Relaxed structures from a DFT study of these cases:
- an O vacancy with added N near the interface of monoclinic HfO2(001) on amorphous SiO2
- an O vacancy near the interface of monoclinic HfO2(001) on amorphous SiO2

They can include metastable forms and reference structures, such as a clean host or a free molecule. Learned potentials proposed many of the starting structures, and made any amorphous part.

A periodic cell (Hf50NO177Si39, net moment 1 μB), relaxed in r2SCAN:
267
Lattice="11.4649 0 0 0.1224 11.5557 0 0 0 26.6217" pbc="T T T"
O 0.525 4.086 0.045
O 10.483 1.842 0.097
O 2.873 8.649 0.082
O 7.931 8.847 0.112
O 3.439 11.325 0.079
O 1.166 6.736 0.196
O 6.141 4.17 0.297
O 2.769 2.3 0.506
O 9.639 5.301 0.53
O 0.58 9.314 0.504
O 7.441 0.258 0.622
O 5.455 7.019 0.746
Hf 5.665 11.411 0.691
Hf 3.545 6.788 0.941
Hf 9.988 9.023 0.974
Hf 0.771 2.238 1.216
Hf 7.75 4.497 1.236
Hf 9.114 0.793 1.398
Hf 4.718 3.2 1.382
Hf 2.398 10.104 1.541
Hf 0.128 5.589 1.579
O 3.601 4.907 1.742
Hf 6.82 7.991 1.677
O 1.18 0.317 1.766
O 8.3 2.693 1.802
O 5.852 9.731 1.885
O 10.627 7.361 1.998
O 5.468 1.454 2.36
O 10.124 10.695 2.395
O 0.908 3.777 2.538
O 7.744 6.169 2.461
O 3.284 8.36 2.557
O 10.807 1.754 2.735
O 8.61 8.673 2.723
O 6.289 4.028 2.819
O 1.67 6.279 2.818
O 3.857 10.976 2.759
O 3.541 2.863 3.228
O 10.326 5.123 3.23
O 8.137 0.565 3.283
O 1.245 9.744 3.27
O 5.881 7.584 3.492
Hf 0.208 0.01 3.65
Hf 7.139 2.302 3.685
Hf 2.613 4.625 3.694
Hf 9.493 6.976 3.71
Hf 4.83 9.355 3.739
Hf 3.97 1.06 4.022
Hf 1.766 7.938 4.125
Hf 8.665 10.308 4.095
Hf 10.856 3.359 4.152
Hf 6.315 5.693 4.172
O 1.933 0.799 4.395
O 8.851 3.047 4.5
O 4.316 5.398 4.468
O 6.651 10.032 4.451
O 11.222 7.563 4.562
O 5.864 1.317 5.03
O 10.547 10.555 5.042
O 1.307 3.64 5.098
O 8.22 5.933 5.116
O 3.642 8.254 5.152
O 11.146 1.472 5.333
O 4.364 10.731 5.331
O 6.599 3.786 5.385
O 2.056 6.082 5.415
O 8.947 8.391 5.376
O 3.593 2.043 5.904
O 1.356 8.97 5.92
O 8.278 11.299 5.927
O 10.496 4.389 5.96
O 5.953 6.596 6.051
Hf 1.588 1.741 6.281
Hf 8.479 4.059 6.347
Hf 10.846 8.626 6.346
Hf 6.275 10.962 6.288
Hf 3.921 6.355 6.371
Hf 9.904 0.417 6.709
Hf 5.314 2.751 6.717
Hf 3.1 9.659 6.733
Hf 0.77 5.067 6.791
Hf 7.703 7.345 6.786
O 2.118 11.439 7.018
O 8.978 2.241 7.123
O 4.363 4.537 7.13
O 6.714 9.12 7.097
O 11.308 6.864 7.24
O 10.876 10.277 7.644
O 6.218 1.046 7.652
O 1.652 3.354 7.708
O 8.579 5.656 7.775
O 3.994 7.951 7.76
O 0.099 1.293 7.948
O 4.779 10.519 7.901
O 7.022 3.632 7.996
O 2.442 5.916 8.046
O 9.332 8.203 8.052
O 8.822 0.083 8.523
O 4.298 2.449 8.539
O 2.012 9.3 8.512
O 11.154 4.709 8.627
O 6.662 7.035 8.679
Hf 7.926 1.891 8.908
Hf 5.635 8.782 8.912
Hf 1.094 11.116 8.872
Hf 3.329 4.204 8.976
Hf 10.228 6.522 9.077
Hf 4.749 0.587 9.275
Hf 0.171 2.894 9.372
Hf 7.107 5.207 9.444
Hf 9.363 9.845 9.377
Hf 2.488 7.551 9.46
O 2.724 0.275 9.626
O 7.321 9.552 9.759
O 9.648 2.435 9.877
O 5.101 4.891 9.862
O 0.529 7.097 9.93
O 11.252 10.13 10.191
O 6.645 0.895 10.252
O 2.033 3.167 10.3
O 8.975 5.392 10.416
O 4.434 7.719 10.395
O 0.477 0.983 10.544
O 7.349 3.327 10.547
N 5.202 10.305 10.558
O 2.836 5.59 10.654
O 9.689 7.923 10.74
O 4.343 1.624 11.059
O 2.126 8.811 11.123
O 8.977 10.948 11.149
O 11.262 3.864 11.262
Hf 2.347 1.186 11.509
O 6.718 6.113 11.528
Hf 9.226 3.629 11.597
Hf 4.717 5.887 11.649
Hf 0.127 8.234 11.724
Hf 7.067 10.463 11.695
Hf 6.15 2.197 11.794
Hf 10.768 11.531 11.832
Hf 3.897 9.388 11.916
Hf 1.563 4.569 12.041
O 3.087 11.106 12.291
Hf 8.424 7.014 12.387
O 7.547 8.743 12.41
O 5.018 3.849 12.502
O 1.475 6.861 12.595
O 11.032 9.829 12.706
O 9.658 1.644 12.813
O 2.55 2.863 12.839
O 7.218 0.67 12.912
O 4.036 7.645 13.028
O 0.743 0.636 13.134
O 7.629 3.071 13.054
O 9.367 4.929 13.105
O 10.499 7.062 13.183
O 5.478 10.463 13.172
O 3.278 5.348 13.304
Si 3.999 3.083 13.548
O 4.789 1.579 13.599
Si 2.722 6.846 13.62
Si 8.268 1.708 13.665
O 0.486 4.761 13.671
Si 10.603 5.574 13.953
Si 5.035 0.046 14.275
O 1.625 9.82 14.27
O 8.091 6.907 14.372
Si 0.847 11.283 14.463
O 10.79 11.03 15.025
O 3.876 3.467 15.069
O 2.309 7.397 15.09
O 3.909 11.067 15.105
O 8.215 1.684 15.29
O 6.133 0.265 15.427
Si 1.614 8.796 15.544
O 8.955 9.127 15.527
O 10.423 5.39 15.556
O 1.5 0.408 15.737
Si 8.237 7.671 15.765
O 11.522 8.651 15.938
Si 10.347 9.787 15.983
Si 6.9 1.407 16.255
Si 2.888 11.132 16.336
O 6.019 2.77 16.439
O 6.776 7.859 16.411
Si 4.611 3.592 16.489
O 4.765 5.18 16.735
O 2.437 9.6 16.703
O 9.055 6.932 16.987
Si 10.272 5.876 17.089
O 3.557 2.99 17.543
O 10.227 10.351 17.478
O 3.406 0.332 17.598
O 0.178 6.586 17.578
O 7.213 0.808 17.723
O 4.582 7.726 17.653
Si 6.095 8.331 17.78
Si 4.218 6.16 17.91
O 6.335 9.919 17.859
O 2.642 5.993 18.127
O 10.023 4.717 18.24
Si 3.089 1.713 18.397
O 1.512 1.747 18.712
Si 7.041 11.094 18.721
Si 1.228 6.38 18.781
Si 10.076 10.599 19.054
O 5.017 5.656 19.222
O 6.667 7.713 19.183
O 10.758 0.386 19.438
O 8.481 10.698 19.373
O 1.374 7.734 19.634
O 3.989 1.746 19.721
Si 10.723 4.404 19.703
O 0.673 5.196 19.733
Si 0.39 1.489 19.857
O 10.772 9.388 19.883
O 5.95 11.382 19.877
O 11.014 2.851 20
Si 6.159 6.441 20.044
O 7.405 5.471 20.328
Si 0.748 8.936 20.484
O 1.831 10.154 20.454
Si 4.834 0.791 20.703
O 9.815 4.889 20.957
O 1.189 1.024 21.213
O 5.867 1.711 21.526
O 5.461 6.824 21.468
O 3.688 0.005 21.577
Si 8.341 5.032 21.57
Si 2.203 11.259 21.596
O 5.227 4.194 21.971
O 0.551 8.499 22.037
O 7.759 3.611 22.16
Si 6.259 3.01 22.378
Si 5.03 5.699 22.551
O 8.297 6.207 22.711
O 1.711 10.623 23.029
O 3.536 5.825 23.09
Si 0.741 9.341 23.404
O 5.992 5.826 23.848
O 6.061 2.495 23.911
O 10.767 9.812 23.948
Si 7.378 6.607 24.005
O 10.115 0.702 24.323
O 7.091 8.168 24.267
O 11.231 2.985 24.407
O 1.693 4.695 24.353
O 8.267 10.411 24.496
O 3.527 1.436 24.581
Si 3.207 5.183 24.551
O 1.329 8.405 24.585
O 10.688 5.497 24.753
Si 9.796 10.765 24.799
Si 4.802 2.439 24.901
O 4.124 3.895 24.933
Si 0.32 4.361 25.058
Si 11.082 1.612 25.198
O 8.123 6.025 25.329
Si 7.258 9.419 25.3
O 1.117 1.066 25.658
O 3.444 6.236 25.695
O 5.928 10.207 25.72
Si 9.673 6.215 25.78
Si 2.751 1.096 25.968
O 10.128 7.726 26
Si 1.373 8.219 26.184
O 5.208 1.835 26.371
O 9.965 10.769 26.417

A periodic cell (Hf50NO177Si39, charge +1), relaxed in r2SCAN:
267
Lattice="11.4649 0 0 0.1224 11.5557 0 0 0 26.6217" pbc="T T T"
O 0.532 4.098 0.043
O 10.489 1.854 0.088
O 2.887 8.663 0.085
O 7.94 8.864 0.109
O 3.449 11.336 0.097
O 1.19 6.747 0.215
O 6.123 4.18 0.289
O 2.771 2.311 0.499
O 9.648 5.31 0.547
O 0.591 9.324 0.507
O 7.455 0.283 0.593
Hf 5.685 11.425 0.649
O 5.479 7.03 0.737
Hf 3.567 6.801 0.921
Hf 9.996 9.037 0.964
Hf 0.774 2.255 1.208
Hf 7.735 4.524 1.219
Hf 9.121 0.814 1.38
Hf 4.703 3.209 1.365
Hf 2.404 10.113 1.547
Hf 0.133 5.603 1.577
O 3.597 4.929 1.749
Hf 6.82 8.027 1.672
O 1.188 0.334 1.774
O 8.296 2.72 1.792
O 5.836 9.762 1.882
O 10.635 7.381 2.006
O 5.458 1.47 2.349
O 10.123 10.718 2.389
O 0.905 3.794 2.535
O 7.742 6.193 2.459
O 3.282 8.37 2.568
O 10.806 1.772 2.731
O 8.611 8.696 2.721
O 6.284 4.052 2.811
O 1.653 6.292 2.849
O 3.831 10.981 2.809
O 3.524 2.874 3.214
O 10.325 5.143 3.24
O 8.127 0.583 3.26
O 1.233 9.754 3.272
O 5.876 7.611 3.487
Hf 0.207 0.025 3.641
Hf 7.136 2.32 3.658
Hf 2.614 4.644 3.691
Hf 9.498 6.996 3.7
Hf 4.828 9.378 3.751
Hf 3.964 1.085 4.015
Hf 10.851 3.378 4.139
Hf 1.769 7.959 4.126
Hf 8.661 10.335 4.078
Hf 6.312 5.72 4.155
O 1.926 0.81 4.416
O 8.845 3.053 4.506
O 4.314 5.415 4.481
O 6.644 10.068 4.452
O 11.228 7.579 4.578
O 5.853 1.355 5.019
O 10.535 10.579 5.039
O 1.296 3.665 5.093
O 8.218 5.95 5.113
O 3.639 8.284 5.169
O 11.136 1.494 5.334
O 6.594 3.827 5.377
O 2.06 6.108 5.441
O 8.952 8.409 5.375
O 4.373 10.749 5.389
O 3.58 2.099 5.885
O 1.362 9.01 5.937
O 8.267 11.351 5.905
O 10.491 4.397 5.967
O 5.951 6.642 6.038
Hf 1.58 1.774 6.272
Hf 8.478 4.066 6.34
Hf 10.85 8.639 6.343
Hf 6.283 10.993 6.293
Hf 3.922 6.399 6.372
Hf 9.894 0.44 6.688
Hf 5.303 2.812 6.67
Hf 0.759 5.093 6.783
Hf 7.719 7.344 6.759
Hf 3.097 9.687 6.76
O 8.938 2.244 7.147
O 6.756 9.155 7.075
O 2.151 11.489 7.065
O 4.362 4.596 7.159
O 11.305 6.886 7.26
O 6.171 1.114 7.635
O 10.86 10.306 7.634
O 1.634 3.392 7.707
O 8.589 5.659 7.766
O 3.98 7.987 7.785
O 0.076 1.318 7.935
O 6.998 3.645 7.99
O 4.806 10.547 8.01
O 2.422 5.969 8.089
O 9.331 8.203 8.059
O 8.773 0.069 8.511
O 4.22 2.498 8.485
O 1.973 9.326 8.544
O 11.132 4.728 8.629
O 6.662 6.997 8.653
Hf 7.856 1.848 8.888
Hf 5.699 8.773 8.862
Hf 1.044 11.145 8.869
Hf 3.295 4.287 8.986
Hf 10.202 6.514 9.082
Hf 4.608 0.726 9.212
Hf 9.347 9.848 9.35
Hf 0.118 2.914 9.354
Hf 7.086 5.181 9.427
Hf 2.448 7.618 9.498
O 2.679 0.248 9.683
O 9.597 2.425 9.847
O 7.351 9.538 9.754
O 5.089 4.909 9.891
O 0.529 7.093 9.956
O 11.22 10.144 10.183
O 6.441 0.691 10.256
O 1.987 3.225 10.293
O 8.928 5.323 10.405
O 4.516 7.777 10.424
O 0.415 1.006 10.528
O 7.269 3.196 10.521
O 2.877 5.649 10.698
O 9.689 7.838 10.778
N 4.874 9.25 10.775
O 4.258 1.705 11.012
O 2.08 8.784 11.234
O 8.927 10.893 11.166
O 11.213 3.847 11.259
Hf 2.262 1.264 11.495
Hf 9.173 3.565 11.584
O 6.72 6.084 11.573
Hf 4.747 5.804 11.738
Hf 7.05 10.281 11.67
Hf 6.092 2.087 11.804
Hf 0.087 8.148 11.785
Hf 10.726 11.487 11.813
Hf 1.508 4.572 12.035
Hf 8.436 6.926 12.44
Hf 3.603 9.477 12.369
O 3.078 11.306 12.423
O 5.024 3.827 12.513
O 7.66 8.71 12.526
O 1.467 6.756 12.65
O 11.019 9.784 12.704
O 9.623 1.612 12.776
O 2.511 2.871 12.837
O 7.201 0.593 12.89
O 7.579 3.006 13.028
O 0.678 0.59 13.1
O 9.338 4.864 13.11
O 4.008 7.524 13.091
O 5.445 10.527 13.062
O 10.502 6.978 13.232
O 3.261 5.214 13.369
O 4.763 1.594 13.581
Si 8.237 1.649 13.64
Si 3.952 3.129 13.563
O 0.452 4.658 13.686
Si 2.712 6.712 13.685
Si 10.575 5.473 13.989
Si 5.043 0.071 14.236
O 1.684 9.707 14.194
O 8.102 6.825 14.416
Si 0.863 11.205 14.402
O 3.971 10.906 15.038
O 10.84 10.95 15.024
O 3.857 3.39 15.11
O 2.312 7.302 15.139
O 8.214 1.64 15.264
O 6.105 0.28 15.413
Si 1.633 8.721 15.54
O 8.979 9.069 15.537
O 1.579 0.341 15.619
O 10.398 5.294 15.586
Si 8.257 7.617 15.796
O 11.545 8.588 15.907
Si 10.371 9.725 15.991
Si 6.907 1.396 16.252
Si 2.943 11.077 16.273
O 6.042 2.766 16.443
O 6.795 7.82 16.425
Si 4.622 3.568 16.51
O 4.762 5.163 16.714
O 2.452 9.564 16.663
O 9.086 6.89 17.013
Si 10.286 5.814 17.116
O 3.463 0.326 17.496
O 10.284 10.292 17.481
O 3.586 2.978 17.586
O 0.211 6.514 17.563
O 7.22 0.778 17.709
O 4.594 7.704 17.655
Si 6.107 8.31 17.787
O 6.338 9.901 17.838
Si 4.244 6.134 17.915
O 2.673 5.958 18.155
O 10.034 4.673 18.276
Si 3.113 1.659 18.373
O 1.533 1.653 18.673
Si 7.059 11.062 18.71
Si 1.248 6.339 18.789
Si 10.101 10.558 19.055
O 5.08 5.623 19.2
O 6.688 7.708 19.188
O 8.502 10.656 19.34
O 10.773 0.35 19.437
O 1.377 7.706 19.62
O 3.997 1.649 19.701
Si 10.751 4.361 19.733
Si 0.424 1.438 19.845
O 0.692 5.168 19.753
O 10.786 9.356 19.9
O 5.989 11.336 19.887
O 11.07 2.81 19.998
Si 6.198 6.424 20.043
O 7.455 5.473 20.339
Si 0.765 8.901 20.491
O 1.857 10.111 20.456
Si 4.859 0.737 20.706
O 9.846 4.83 20.992
O 1.232 0.985 21.197
O 5.872 1.693 21.51
O 5.479 6.805 21.455
Si 8.368 5.005 21.588
Si 2.235 11.218 21.595
O 3.845 11.507 21.59
O 5.234 4.18 21.957
O 0.571 8.466 22.045
O 7.763 3.588 22.159
Si 6.261 2.992 22.364
Si 5.043 5.685 22.54
O 8.323 6.173 22.738
O 1.732 10.596 23.029
O 3.549 5.824 23.076
Si 0.757 9.322 23.404
O 6 5.811 23.841
O 6.053 2.482 23.898
O 10.785 9.806 23.945
Si 7.387 6.586 24.013
O 10.129 0.702 24.313
O 1.691 4.729 24.35
O 7.109 8.152 24.267
O 11.254 2.987 24.401
Si 3.213 5.191 24.537
O 8.284 10.404 24.482
O 3.523 1.428 24.577
O 1.337 8.391 24.593
O 10.678 5.495 24.757
Si 9.812 10.765 24.786
Si 4.795 2.438 24.885
O 4.113 3.892 24.921
Si 0.324 4.37 25.053
Si 11.093 1.614 25.189
Si 7.275 9.414 25.283
O 8.116 6.017 25.358
O 1.121 1.062 25.666
O 3.465 6.241 25.685
O 5.942 10.205 25.7
Si 9.673 6.215 25.789
Si 2.753 1.097 25.969
O 10.132 7.726 26.008
Si 1.387 8.227 26.191
O 5.205 1.841 26.359
O 9.976 10.777 26.408

A periodic cell (Hf50NO177Si39, charge +1), relaxed in r2SCAN:
267
Lattice="11.4649 0 0 0.1224 11.5557 0 0 0 26.6217" pbc="T T T"
O 0.52 4.08 0.038
O 10.473 1.841 0.095
O 2.869 8.644 0.069
O 7.928 8.845 0.112
O 3.428 11.321 0.072
O 1.163 6.731 0.193
O 6.133 4.161 0.301
O 2.766 2.294 0.505
O 9.634 5.295 0.529
O 0.576 9.308 0.495
O 7.432 0.257 0.623
O 5.459 7.012 0.735
Hf 5.659 11.404 0.676
Hf 3.547 6.783 0.917
Hf 9.986 9.017 0.965
Hf 0.765 2.232 1.204
Hf 7.745 4.491 1.231
Hf 9.109 0.786 1.39
Hf 4.706 3.192 1.372
Hf 2.391 10.099 1.523
Hf 0.121 5.582 1.563
O 3.594 4.904 1.74
Hf 6.819 7.986 1.667
O 1.169 0.311 1.764
O 8.293 2.688 1.81
O 5.851 9.725 1.886
O 10.625 7.356 2
O 5.462 1.455 2.367
O 10.118 10.691 2.402
O 0.899 3.773 2.531
O 7.74 6.162 2.463
O 3.275 8.355 2.542
O 10.801 1.749 2.735
O 8.606 8.667 2.725
O 6.286 4.027 2.825
O 1.656 6.272 2.815
O 3.849 10.971 2.751
O 3.526 2.853 3.221
O 10.314 5.111 3.226
O 8.126 0.555 3.284
O 1.234 9.736 3.259
O 5.872 7.571 3.487
Hf 0.2 0.002 3.64
Hf 7.13 2.293 3.678
Hf 2.6 4.614 3.672
Hf 9.487 6.964 3.697
Hf 4.823 9.345 3.72
Hf 3.965 1.052 4.011
Hf 10.844 3.352 4.141
Hf 1.756 7.932 4.097
Hf 8.658 10.304 4.089
Hf 6.314 5.687 4.165
O 1.927 0.79 4.394
O 8.843 3.032 4.512
O 4.31 5.381 4.464
O 6.647 10.014 4.461
O 11.214 7.549 4.566
O 5.859 1.303 5.04
O 1.294 3.629 5.095
O 8.211 5.921 5.122
O 3.623 8.244 5.128
O 10.54 10.542 5.054
O 11.135 1.46 5.338
O 4.358 10.721 5.318
O 6.591 3.776 5.395
O 2.038 6.067 5.407
O 8.941 8.377 5.38
O 3.589 2.041 5.901
O 1.338 8.978 5.899
O 8.274 11.296 5.931
O 10.486 4.384 5.962
O 5.944 6.6 6.063
Hf 1.58 1.749 6.263
Hf 8.475 4.043 6.345
Hf 3.902 6.316 6.333
Hf 10.841 8.62 6.326
Hf 6.27 10.954 6.281
Hf 9.9 0.406 6.71
Hf 5.313 2.733 6.714
Hf 3.076 9.664 6.688
Hf 0.757 5.06 6.786
Hf 7.711 7.335 6.773
O 2.12 11.445 7.014
O 8.989 2.227 7.143
O 4.36 4.521 7.131
O 6.73 9.116 7.119
O 11.294 6.865 7.25
O 6.229 1.031 7.667
O 1.646 3.351 7.709
O 3.936 7.926 7.704
O 10.884 10.265 7.67
O 8.575 5.655 7.783
O 4.748 10.508 7.886
O 0.107 1.284 7.959
O 7.031 3.619 8.011
O 2.428 5.897 8.043
O 9.31 8.221 8.071
O 8.805 0.043 8.537
O 4.301 2.428 8.544
O 2.014 9.291 8.497
O 11.145 4.704 8.636
O 6.694 7.054 8.709
Hf 5.512 8.68 8.79
Hf 7.942 1.881 8.921
Hf 1.154 11.132 8.864
Hf 3.326 4.19 8.971
Hf 10.215 6.518 9.072
Hf 4.793 0.586 9.277
Hf 0.183 2.889 9.374
Hf 7.113 5.196 9.45
Hf 2.442 7.532 9.449
Hf 9.513 9.847 9.372
O 2.784 0.219 9.653
O 9.663 2.402 9.909
O 5.105 4.886 9.858
O 0.509 7.099 9.948
O 6.834 9.823 9.878
O 11.308 10.134 10.183
O 6.668 0.917 10.29
O 2.046 3.142 10.299
O 4.4 7.697 10.348
O 8.981 5.41 10.436
O 0.517 0.97 10.549
N 5.47 10.205 10.471
O 7.37 3.342 10.562
O 2.827 5.574 10.647
O 9.681 7.973 10.718
O 4.373 1.609 11.068
O 2.16 8.811 11.115
O 9.003 10.899 11.122
O 11.278 3.864 11.263
Hf 2.384 1.166 11.526
O 6.712 6.121 11.533
Hf 9.245 3.635 11.605
Hf 4.714 5.877 11.64
Hf 0.147 8.245 11.739
Hf 10.664 0.015 11.846
Hf 6.17 2.214 11.816
Hf 3.973 9.379 11.852
Hf 7.131 10.504 11.851
Hf 1.577 4.56 12.047
O 3.129 11.066 12.265
Hf 8.436 6.992 12.395
O 7.577 8.742 12.413
O 5.023 3.855 12.503
O 1.484 6.879 12.595
O 11.042 9.855 12.686
O 9.682 1.659 12.843
O 2.568 2.864 12.842
O 7.264 0.699 12.968
O 4.037 7.697 13.003
O 0.773 0.635 13.136
O 7.654 3.094 13.069
O 9.389 4.941 13.108
O 10.508 7.072 13.17
O 5.484 10.488 13.194
O 3.303 5.386 13.293
O 4.804 1.59 13.608
Si 4.012 3.089 13.562
Si 2.735 6.88 13.614
Si 8.303 1.752 13.716
O 0.504 4.776 13.671
Si 10.623 5.588 13.961
Si 5.032 0.065 14.31
O 1.625 9.833 14.277
O 8.088 6.905 14.363
Si 0.853 11.292 14.478
O 10.786 11.038 15.012
O 3.882 3.489 15.074
O 2.327 7.42 15.086
O 3.899 11.098 15.123
O 8.23 1.721 15.332
O 6.15 0.285 15.438
O 8.962 9.124 15.493
O 10.438 5.41 15.556
Si 1.62 8.811 15.553
O 1.49 0.42 15.755
Si 8.235 7.676 15.76
O 11.525 8.663 15.935
Si 10.342 9.793 15.977
Si 6.904 1.428 16.285
O 6.016 2.787 16.445
O 6.776 7.875 16.399
Si 2.881 11.15 16.362
Si 4.611 3.612 16.502
O 4.768 5.199 16.735
O 2.438 9.614 16.713
O 9.053 6.938 16.978
Si 10.275 5.889 17.096
O 3.556 3.004 17.549
O 10.197 10.356 17.466
O 3.406 0.349 17.616
O 0.175 6.605 17.584
O 7.205 0.824 17.748
O 4.586 7.742 17.651
Si 6.102 8.34 17.78
Si 4.217 6.178 17.913
O 6.35 9.927 17.858
O 2.64 6.009 18.116
O 10.023 4.726 18.236
Si 3.092 1.733 18.416
O 1.516 1.766 18.724
Si 7.039 11.099 18.738
Si 1.229 6.387 18.784
Si 10.073 10.605 19.048
O 5.012 5.669 19.224
O 6.676 7.712 19.176
O 10.765 0.388 19.418
O 8.481 10.709 19.385
O 1.379 7.735 19.642
O 3.999 1.763 19.732
Si 10.723 4.407 19.702
O 0.677 5.192 19.724
Si 0.385 1.496 19.858
O 10.774 9.389 19.863
O 5.936 11.375 19.884
O 11.001 2.853 19.998
Si 6.164 6.444 20.043
O 7.406 5.469 20.325
Si 0.744 8.941 20.481
O 1.826 10.158 20.456
Si 4.831 0.793 20.713
O 9.819 4.899 20.954
O 1.175 1.027 21.217
O 5.874 1.7 21.537
O 5.469 6.824 21.469
O 3.677 0.014 21.582
Si 8.343 5.03 21.568
Si 2.193 11.264 21.6
O 5.235 4.189 21.965
O 0.533 8.506 22.033
O 7.767 3.607 22.157
Si 6.267 3.006 22.378
Si 5.031 5.693 22.543
O 8.293 6.2 22.714
O 1.7 10.625 23.032
O 3.534 5.81 23.076
Si 0.733 9.341 23.4
O 5.982 5.821 23.849
O 6.065 2.499 23.915
Si 7.371 6.598 24.003
O 10.762 9.805 23.962
O 10.105 0.698 24.323
O 1.689 4.686 24.345
O 7.089 8.161 24.267
O 11.217 2.984 24.4
Si 3.204 5.173 24.537
O 8.259 10.41 24.5
O 3.524 1.432 24.575
O 1.322 8.395 24.575
O 10.684 5.497 24.75
Si 9.788 10.764 24.799
Si 4.801 2.435 24.895
O 4.118 3.889 24.941
Si 0.314 4.358 25.047
Si 11.071 1.613 25.192
O 8.113 6.018 25.333
Si 7.254 9.411 25.295
O 1.109 1.076 25.662
O 3.439 6.231 25.68
O 5.921 10.195 25.722
Si 9.664 6.208 25.775
Si 2.745 1.095 25.959
O 10.121 7.718 26.004
Si 1.369 8.212 26.172
O 5.201 1.826 26.369
O 9.955 10.77 26.423
